Calculations on lithium zinc orthogermanate (Li$_{2}$ZnGeO$_{4}$) in Pc, no. 7 with HSE06 hybrid DFT yield a bulk modulus in HSE06 of 88 GPa, a shear modulus in HSE06 of 47 GPa and a Young's modulus in HSE06 of 120 GPa.

With r2SCAN meta-GGA, we obtain for open-framework elemental silicon (Si24) in Cmcm, no. 63 a net moment of 0.00 μB/atom.